Computed values

MoF₂* → MoF* + F* on Mo(110) already carrying 10.7 × 10¹⁴ C adatoms/cm², slab cell with a surface area of 1.12 nm²
functional: harmonic transition-state theory on r2SCAN+rVV10//rev-vdW-DF2
remark: the same calculation in rev-vdW-DF2 missed its lab check on clean surfaces' barriers; the surface itself rearranges; the layer rearranges into a lower form than its reference; the layer has a lower arrangement that the search missed; the layer rearranges into a higher form than its reference, and a lower one may exist; may include a further rebuilding of the surface; the saddle is mainly another motion than the bond's breaking
log10 of the backward rate constant in s⁻¹ (300 °C, per site at unit coverages): 11.1